Simulation summary

MACE-MPA-0 (machine-learned potential) run on AlFeMnTi (F-43m) finished: volume = 13 Å3/atom
rMS-RPBEl run on MgGeN2 (magnesium germanium nitride) (I-42d), (1 1 0) surface plane, 10.0 Å thick film finished: conduction band minimum below the vacuum level = 3.0 eV
r2SCAN run on Ge5Si3 (P-4m2), In substituting for Ge (site 3 of 3), 1 in 20 finished: calculated widest band gap in the vicinity of the Fermi level = 0.292 eV, calculated E_gap (HOMO-LUMO) = 0.000 eV
r2SCAN+D3(BJ) run on PtSeTe (P-3m1), neutral antisite Te on the Se sublattice, vs. pure elements, 24 atoms/cell finished: formation energy E_f = -0.1 eV
BEEF-vdW run on Hf3S5Te (P31m), neutral F interstitial defect, vs. pure elements, 27 atoms/cell (remark: doubtful: it includes the strain energy of another functional's geometry) finished: formation energy E_f = -1.7 eV
HISS run on Co6Fe4Ni5Pd (P1) (remark: doubtful: it includes the strain energy of another functional's geometry) finished: mixing energy relative to Fe2Co3Ni3 and Fe2Co3Pd3 in the C2/m structure = 0.837 meV atom⁻¹
PBEsol run on CoCuIrRh (P3m1) finished: bulk modulus B_0 = 254 GPa
r2SCAN run on Ge2O6Zr (C2/c), Sn on the Zr site, sublattice concentration 1/4 finished: lattice parameter a = 10.18 Å, length of lattice vector b = 9.286 Å, c lattice constant = 5.651 Å, average distance from the impurity site to the 6 nearest atoms = 2.075 Å, relative change in volume per atom = -1.475 %
r2SCAN run on TaIrO4 (C2/m) finished: lattice parameter a = 12.49 Å, length of lattice vector b = 3.986 Å, c lattice constant = 6.696 Å
PBEsol run on ordered Sc0.5Al0.5N(11-20) surface (P3m1), 5.0 Å thick film finished: ionisation energy = 4.4 eV
r2SCAN run on Au5Cu4Ge(1 1 0) surface (P4/mmm), 4.4 Å thick film finished: average DOS within approximately ±0.2 eV of the Fermi level = 0.360 states/eV per atom
r2SCAN run on FrLiSe2Zn (I-4m2) finished: volume = 27 Å3/atom